Calculated properties

Q: What does ωB97X-D3(BJ) give for the insertion HfI4(g) + SiHCl(g) → Hf(SiHClI)I3(g)?
A: The Hf-I distance (reacting bond in the first reactant) is 2.64 Å, the Hf-I Mayer bond order (reacting bond in the first reactant) is 1.26 and the Hirshfeld charge on the Hf in the first reactant is 0.39 e.

Q: What does ωB97X-D3(BJ) give for the reactant-side complex along the gas-phase abstraction path from HfI4 + GeH3 to HfI3 + GeH3I (doublet)?
A: The Hf-I distance (bond that the reaction breaks) is 2.66 Å, the Hf-I Mayer bond order (bond that the reaction breaks) is 1.17, the Ge-I distance (bond that the reaction forms) is 3.47 Å and the Ge-I Mayer bond order (bond that the reaction forms) is 0.09.